Calculated properties

CaNiBN (P4/nmm) by DFT (r2SCAN) -> absorption of a small sphere in water (400 to 700 nm) 22 μm²/μm³, absorption of a small sphere in water (700 to 1350 nm) 5.7 μm²/μm³
HfCu<sub>6</sub>Ga<sub>6</sub> (Immm) by DFT (r2SCAN) -> absorption of a small sphere in water (400 to 700 nm) 11 μm²/μm³, absorption of a small sphere in water (700 to 1350 nm) 4.7 μm²/μm³
Co<sub>3</sub>Si (Fm-3m) by DFT (r2SCAN) -> absorption of a small sphere in water (400 to 700 nm) 16 μm²/μm³, absorption of a small sphere in water (700 to 1350 nm) 8.4 μm²/μm³
CaCr<sub>2</sub>P<sub>2</sub> (I4/mmm) by DFT (r2SCAN) -> absorption of a small sphere in water (400 to 700 nm) 17 μm²/μm³, absorption of a small sphere in water (700 to 1350 nm) 8.7 μm²/μm³
Sc<sub>2</sub>MgAu<sub>4</sub>Ga (R-3m) by DFT (r2SCAN) -> absorption of a small sphere in water (400 to 700 nm) 23 μm²/μm³, absorption of a small sphere in water (700 to 1350 nm) 4.0 μm²/μm³
Ta2Rh3 (Fdd2) by DFT (r2SCAN) -> absorption of a small sphere in water (400 to 700 nm) 9.3 μm²/μm³, absorption of a small sphere in water (700 to 1350 nm) 3.1 μm²/μm³
TiPdBi (I4/mmm) by DFT (r2SCAN) -> absorption of a small sphere in water (400 to 700 nm) 16 μm²/μm³, absorption of a small sphere in water (700 to 1350 nm) 6.3 μm²/μm³
CsHg<sub>3</sub>F<sub>9</sub> (P6/mmm) by DFT (r2SCAN) -> absorption of a small sphere in water (400 to 700 nm) 7.5 μm²/μm³, absorption of a small sphere in water (700 to 1350 nm) 46 μm²/μm³